Simulation summary

the C40 VSi2(0001) / 7 O atoms per nm² / C40 VSi2(0001) junction, listed from the bottom up, close-packed rows parallel | RPBE (remark: the same calculation in r2SCAN missed its lab check; an idealized interface; the parted faces rebuild; a lower structure may exist) | work of separation at the weakest cut 1.35 J/m2
the (21-34) twin boundary in hcp Hf | r²SCAN (remark: not checked against measurements) | W<sub>sep</sub> 3.34 J/m2